Calculations on Sn2GeSiO8 (P-4m2) with PBEsol (remark: doubtful) yield a hole effective mass (harmonic mean over directions) of 3.443 m_e. With r2SCAN, we obtain for Tl2SrPbI6 (C2/m) (-1.5% biaxial strain in the (001) plane) a hole effective mass (harmonic mean over directions) of 1.482 m_e, an E_strain of 1.757 meV/atom and an avg. in-plane stress (+ = tension) of -0.455 GPa. Calculations on 4H-SiC (P63mc) (-0.5% biaxial strain in the (10-10) plane) with PBEsol yield a hole effective mass (harmonic mean over directions) of 0.626 m_e, an E_strain of 1.132 meV/atom and an avg. in-plane stress (+ = tension) of -2.789 GPa. Experimentally, unstrained SiC (4H, P63mc) has a hole mass of 1 m_e (density-of-states). With PBEsol+U, we obtain for HfSnSi2O8 (Immm) a hole effective mass (harmonic mean over directions) of 1.519 m_e.